Computed values

first intermediate of Ta–O bond scission in TaO(OH)<sub>2</sub>-OTaO(OH)<sub>2</sub> (Ta<sub>2</sub>O<sub>5</sub> cluster model) by aqueous H<sub>2</sub>PO<sub>4</sub>⁻, 3 further explicit waters, etchant at 1 mol/L, a path on which the metal first binds the new group; at this point: with the bond whole and a new group other than water on the metal
functional: ωB97M-V/SMD//B3LYP-D4
Ta-O Wiberg bond order (bond to the leaving group): 0.87

the second transition state in the aqueous cleavage of the Ta-O bond of TaO(OH)2-OTaO(OH)2 (a cluster model of Ta2O5) by H2O2 (keeping its O-O bond), 3 further explicit waters, etchant at 1 mol/L, a path on which the metal first binds the new group; at this point: H transfer
functional: ωB97M-V/SMD//B3LYP-D4
Ta-O Wiberg bond order (bond to the leaving group): 0.80